Calculated properties

crystal & space group & system & theory & remark & result \\
\hline
the intermediate in the aqueous cleavage of the Si-Si bond of SiH2F-SiH3 (a cluster model of silicon) by HF & - & 3 further explicit waters, etchant at 1 mol/L, associative path; at this point: adduct & B3LYP-D4/C-PCM & - & r(Si–Si_leaving) 2.353 Å \\
a Si dangling bond (backed by two O and one Si) near the interface of SiO2 on Si0.75Ge0.25(110) strained to Si & - & 1.4 Å into the amorphous SiO2 from interface 1, total charge +1, reaction: Si-H + H on an anion → bare Si + H2 & r²SCAN & one path at one site in one model; the same calculation in HSE06 missed its lab check & reactant-state energy relative to the separated neutral dangling bond, H2 gas molecule and hole at the top of the Si0.75Ge0.25 valence band -0.14 eV; E(TS) − E(neutral DB) − E(H2, gas) − E(hole at Si0.75Ge0.25 VBM) 0.19 eV; EFS relative to isolated DB⁰ + H2(g) + h⁺ at the Si0.75Ge0.25 VBM -0.12 eV \\
low quartz (SiO2) & - & interstitial carbon (C_i), overall spin moment 1 μB when the defect charge is +1, 0 μB when it is 0 & HISS & one charge is never the lowest (negative U); the same atoms are lower as another defect; such values missed their lab check & ΔE_rel at q = +1, initial geometry q = 0 1.27 eV; electron–phonon coupling strength (Huang–Rhys factor) in charge state +1, from the geometry of charge state 0 20; effective vibrational energy ħΩ of the charge +1 state along the +1/0 configuration coordinate 53 meV; ΔE_rel at q = 0, initial geometry q = +1 1.40 eV; electron–phonon coupling strength (Huang–Rhys factor) in charge state 0, from the geometry of charge state +1 20; effective vibrational energy ħΩ of the charge 0 state along the +1/0 configuration coordinate 60 meV \\
a free-standing (001) film of 6 cation layers cut from tetragonal (P42/nmc) HfO2 & - & indexed on a 3.6 × 3.6 × 5.2 Å cell, with 1 NH3 taken up on each face per 25 Å² cell & r2SCAN+rVV10 & not checked against measurements; the film left that phase as it relaxed, and what it became depends on the search & mean QTAIM charge of the cations in cation plane 1 from the surface (top and bottom averaged) 2.60 e; mean QTAIM charge of the cations in cation plane 2 from the surface (top and bottom averaged) 2.64 e; mean QTAIM charge of the cations in cation plane 3 from the surface (top and bottom averaged) 2.65 e \\
underdense amorphous InGaZnO4 of density 5.53 g/cm³ & - & metal atom (of those within 4 Å) whose 1s level changes most at interstitial H (charge +1) & LAK on r2SCAN geometries & such values missed their lab check; a learned potential made the glass; some sites include a lasting rearrangement of the glass & mean absolute ⁷¹Ga quadrupolar coupling constant C_Q over 10 sites where that atom is Ga 19.4 MHz; ⁷¹Ga QCC magnitude (C_Q), min. of 10 sites where the metal is Ga 8.9 MHz; maximum absolute ⁷¹Ga quadrupolar coupling constant C_Q among 10 sites where that atom is Ga 29.3 MHz; site-to-site variation (1σ) in the magnitude of the ⁷¹Ga nuclear quadrupole coupling constant C_Q among 10 gallium sites 5.2 MHz \\
amorphous InGaZnO_x (In/Ga/Zn molar ratio 2/1/2) & - & O atom (bonded to 3 In; 2.99 Å from the defect) at interstitial H (charge -1; as H on metal; nearest metals Zn at 1.7 Å, In at 1.8 Å, In at 2.4 Å, In at 3.1 Å and Zn at 3.6 Å) & HSE06 on r2SCAN geometries & such values missed their lab check; a learned potential made the glass; usually not the lowest form at this charge & nuclear quadrupole coupling constant C_Q of ¹⁷O 5.55 MHz \\
gas-phase dissociation Zr(NEtMe)⁺ (rearranged) → Zr⁺ + NEtMe & - & - & ωB97M-V//ωB97X-D3(BJ) & not checked against measurements; an atom's spin-orbit lowering may be too small & dissociation energy at 0 K 4.29 eV \\
adsorbed O3 on bare Ir(111) & - & undissociated, 0.98 molecules/nm² & r2SCAN+rVV10 & at best metastable, as a reacted form is lower in r2SCAN+rVV10 & slab deformation energy 0.15 eV; adsorbate deformation energy 1.47 eV; adsorbate-surface interaction energy relative to the deformed fragments -4.53 eV; non-local van der Waals contribution to the adsorption energy -0.29 eV; adsorption ΔZPE 0.01 eV; highest harmonic ν̃ of the adsorbate 723 cm-1 \\
the product complex of the gas-phase reaction H2O + Si(OCH3)(OSiH3)3 → Si(OH)(OSiH3)3 + CH3OH & - & singlet; second reactant: a molecular model of a methoxy group; surface modeled: silica & ωB97X-D3(BJ) & - & molar entropy at 298 K and 1 bar referenced to the isolated reactants -140.4 J/(mol K); Hirshfeld partial charge summed over the first reactant's atoms 0.11 e \\
a parallel bilayer of MoSe2 in AbA BcB stacking & - & under a vertical pressure of 0.5 GPa, sites lettered from the bottom, anions in capitals & optB86b-vdW & not checked against measurements; sensitive to the choice of valence shells & spacing of the atomic planes bounding the van der Waals gap 3.100 Å \\
RhCl(CO)2 adsorbed on Rh(111) precovered with 4.0 NH per nm² & - & 1.01 nm² cell & rev-vdW-DF2 & this method missed its lab check on clean surfaces & adsorption energy (negative values indicate binding) -3.44 eV; ΔΔE_ads vs. clean surface (positive = weaker binding) 0.13 eV \\
gaseous dichlorobis(cyclopentadienyl)hafnium (HfCp2Cl2) & - & Hf atom (bonded to 2 Cl and 10 C), isolated molecule & HSE06 ΔSCF on r2SCAN+rVV10 geometries & its lab check passed, but lacked some of these elements; less sure for a transition metal in a compound & Hf 4f7/2 core-level shift with respect to Hf bound to 4 Cl atoms in gaseous HfCl4 -2.19 eV \\
Ru(0001), with a full layer of H in fcc hollows versus methylated amorphous SiO2 (a model of SiOCH), with 2.8 Si-CH3 and 1.4 OH per nm² & - & initial uptake of bis(ethylcyclopentadienyl)ruthenium after the inhibitor (dimethylamino)trimethylsilane (100 Pa; a full layer wherever it stays), precursor at 10 Pa & transition-state theory on optB88-vdW//r2SCAN+rVV10 (no better than guessing on published processes) & r2SCAN+rVV10 missed its lab check on sticking probabilities; first steps on ideal surfaces, not a film's selectivity; one patch of a glass that a learned potential made; the slab may have a lower form; this approach missed its lab check on selectivity; uptake on H-covered Ru may be too high & log10 of the uptake rate on H-covered Ru over that on SiOCH (150 °C) 11.0; log10 of the uptake rate on H-covered Ru over that on SiOCH (250 °C) 7.8; log10 of the uptake rate on H-covered Ru over that on SiOCH (350 °C) 5.8 \\
Cu & Fm-3m & free-standing 1.07 nm thick (100) film, 6 atomic layers, 300 K, current along [011] & PBEsol on rescaled r2SCAN geometries & not checked against measurements & conductance per unit width in the ballistic limit (Fermi energy shifted by -0.2 eV) 15.6 G₀/nm; conductance per unit width in the ballistic limit (Fermi energy shifted by -0.1 eV) 15.6 G₀/nm; conductance per unit width in the ballistic limit (Fermi energy shifted by +0.1 eV) 16.0 G₀/nm; conductance per unit width in the ballistic limit (Fermi energy shifted by +0.2 eV) 16.4 G₀/nm \\
amorphous In-Ga-Zn oxide (In:Ga:Zn = 3:2:1) & - & In atom (bonded to 6 O; 2.69 Å from the defect) at interstitial H (charge -1; as a hydroxyl; nearest metals Zn at 2.3 Å, Ga at 2.5 Å, In at 2.7 Å, In at 2.7 Å and In at 2.7 Å) & r²SCAN & such values missed their lab check, which had only other elements; a learned potential made the glass; it may ionize in a larger cell; metals trap two of the electrons, and in HSE06 such forms are almost never as stable as charge +1; includes a lasting rearrangement of the glass & C_Q(¹¹⁵In) 161 MHz; η (EFG) 0.74 \\
monoclinic ZrO2 & P21/c & arsenic substituting for zirconium (AsZr), ground-state configuration in each charge state & HSE06 & not checked against measurements & (+/-) CTL above the VBM 2.38 eV; ∂(ε(+1/-1) − E_VBM)/∂P 30 meV/GPa; ∂(E_CBM − ε(+1/-1))/∂P -34 meV/GPa \\
gas-phase reaction TiCl4 → TiCl3 + Cl & - & - & ωB97M(2)//PBE0-D3(BJ) & - & BDE_298 377.9 kJ/mol \\
amorphous InGaZnO_x (In/Ga/Zn molar ratio 1/4/1) & - & O atom (bonded to 2 In and 1 Ga; 2.94 Å from the defect) at interstitial H (charge -1; as H on metal; nearest metals In at 1.9 Å, In at 2.0 Å, Zn at 2.8 Å, In at 2.9 Å and Ga at 3.2 Å) & r²SCAN & not checked against measurements; a learned potential made the glass; usually not the lowest form at this charge; without the cell's charged background, about 0.2 eV higher per unit of positive charge; with the core hole its sign may differ & initial-state ΔBE(O 1s) vs. the O mean in the defect-free film -0.71 eV; initial-state contribution to the O 1s binding energy shift, referenced to the same atom with no defect present -0.38 eV \\
diplatinum silicide & #139 & platinum-site chlorine & r²SCAN & - & relaxation volume V_rel calculated with a supercell of 216 lattice sites 8.4 Å^3; nearest defect atom–Si distance 2.32 Å; off-centre displacement of the Cl defect atom from its site 0.51 Å; net atomic charge of the Cl defect atom from Bader analysis -0.58 e \\
C2H4 adlayer on the Si-terminated RhSi(011) surface (MnP-type structure, axes b < a < c) & - & surface cell area 1.58 nm² & rev-vdW-DF2 & the surface itself rearranges; at best metastable in rev-vdW-DF2; a forced packing, past saturation & work function for an areal density of 6.9 adsorbates per nm² 3.96 eV; layer-averaged Bader charge of the adsorbates at a surface density of 6.9 nm⁻² -0.64 e \\
decomposition of adsorbed Co(CO)3 to adsorbed Co(CO)2 and adsorbed CO on the Co(0001) surface & - & - & harmonic transition-state theory on rev-vdW-DF2 & this method missed its lab check on barriers; the program warned about an electronic state & base-10 logarithm of the per-site reverse rate constant in s⁻¹ at 300 °C and unit coverages 10.2 \\
first intermediate in the aqueous cleavage of the Si-O bond of Si(OH)2F-OSiH3 (a cluster model of SiO2) by acetic acid & - & 3 further explicit waters, etchant at 1 mol/L, associative path; at this point: adduct & B3LYP-D4/C-PCM & - & Si(central)–O(leaving) bond length 1.653 Å \\
amorphous In-Ga-Zn oxide (In:Ga:Zn = 5:1:3) & - & O atom (bonded to 1 In, 1 Ga and 2 Zn; 3.30 Å from the defect) at an O vacancy holding one H (charge -1; as H on metal; the missing O was bonded to 2 In, 1 Ga and 1 Zn; nearest metals In at 1.8 Å, In at 1.9 Å, In at 2.7 Å, In at 3.3 Å and Ga at 3.6 Å) & LAK on r2SCAN geometries & such values missed their lab check; a learned potential made the glass; it may ionize in a larger cell; metals trap two of the electrons, and in HSE06 such forms are almost never as stable as charge +1 & nuclear quadrupole coupling constant C_Q of ¹⁷O 2.23 MHz \\
amorphous InGaZnO_x (In/Ga/Zn molar ratio 1/2/1) & - & O atom (bonded to 1 In and 2 Ga; to 2 In and 2 Ga without the defect; 3.24 Å from the defect) at an O vacancy holding one H (charge +1; as H on metal; the missing O was bonded to 2 In and 1 Ga; nearest metals In at 2.0 Å, In at 2.1 Å, Ga at 3.0 Å, In at 3.3 Å and Zn at 3.3 Å) & LAK on r2SCAN geometries & such values missed their lab check; a learned potential made the glass; the sign means little, as η is near 1 & nuclear quadrupole coupling constant C_Q of ¹⁷O 2.39 MHz \\
the gas-phase dissociative ionization e⁻ + ZrO2 → ZrO⁺ + O + 2 e⁻ & - & - & B2GP-PLYP-D3(BJ)//ωB97X-D3(BJ) & not checked against measurements & Eth (thermochemical, 0 K) 13.29 eV \\
the reaction CHC* → C2* + H* on Si-terminated TaSi2(10-12) & - & - & rev-vdW-DF2 & this method missed its lab check & transition-state energy relative to the adsorbed reactant 1.71 eV \\
pristine Ru(0001) & - & surface Ru atom (bonded to 9 Ru, and to Hf of the adsorbate; level with the adsorbate-free surface's top heavy atom) beside intact adsorbed HfF4, coverage = 0.99/nm2 & r2SCAN+rVV10 & - & shortest Ru–Ru bond 2.55 Å; maximum bond distance r_max(Ru–Ru) 2.84 Å; d(Ru–Hf_ads) 2.64 Å \\
elementary step Ni(CO)* + * → Ni* + CO* on NiSi(111) (Ni/Si termination) & - & - & harmonic transition-state theory on r2SCAN+rVV10//rev-vdW-DF2 & the same calculation in rev-vdW-DF2 missed its lab check on barriers & base-10 logarithm of the forward reaction rate constant in s⁻¹ at 200 °C -2.9; base-10 logarithm of the forward reaction rate constant in s⁻¹ at 300 °C -0.2; base-10 logarithm of the forward reaction rate constant in s⁻¹ at 400 °C 1.7; base-10 logarithm of the per-site reverse rate constant in s⁻¹ at 300 °C and unit coverages 8.7 \\
cubic BAs & - & interstitial hydrogen (H_i), neutral charge state with 1 unpaired electron & PBEsol & from a small supercell, whose images affect the defect strongly; rough, as an atom is too loosely held to be harmonic & H–B stretching force constant for the nearest B atom 13.2 eV/Å²; H–As stretching force constant for the nearest As atom 3.2 eV/Å²; bond-stretching force constant between hydrogen and each of its 2nd to 4th closest arsenic atoms 1.2 eV/Å² \\
aqueous cleavage of the Si-C bond of Si(OH)3-CH2NH2 (a cluster model of a low-k film, as made or after a plasma) by HF & - & 3 extra explicit H2O, [etchant] = 1 M, associative pathway & ωB97M-V/SMD//B3LYP-D4 & this method missed its lab check & electronic energy of the entrance-channel complex relative to the separated-reactant asymptote -102.0 kJ/mol; Eel(TS1, Si-F formation) − Eel(separated reactants) -82.0 kJ/mol; E_elec rel. to isolated reactants (INT, adduct) -103.0 kJ/mol; electronic energy of TS2 (Si-C bond cleavage and H transfer) relative to the separated reactants 10.4 kJ/mol; electronic energy of the post-reaction complex with respect to the separated reactants -194.4 kJ/mol \\
bare W(110) surface & - & reaction HfCl4 → HfCl3* + Cl* at a full inhibitor layer of trichloro(propyl)silane (bound by Si(nPr)Cl3 → SiC3H7* + 3 Cl*; 1.3 per nm²), at a gas pressure of 10 Pa, in a 1.48 nm² simulation cell & transition-state theory on optB88-vdW//r2SCAN+rVV10 & not checked against measurements; from a constrained structure, not a true saddle; the inhibitors move aside, over an unknown barrier; with estimated vibrations & base-10 logarithm of the reverse rate coefficient in s⁻¹ at 250 °C 7.4; log10 of the reactive uptake coefficient at 250 °C -0.3 \\
AlMe2Cl on clean TiC(100) & - & undissociated, 0.82 molecules/nm² & r2SCAN+rVV10 & - & shortest Cl(adsorbate)-Ti(surface) bond length 2.63 Å; shortest C(adsorbate)-Ti(surface) bond length 2.63 Å; shortest Al(adsorbate)-C(surface) bond length 2.06 Å; largest Al-Cl bond length change upon adsorption 0.111 Å; largest Al-C bond length change upon adsorption 0.057 Å \\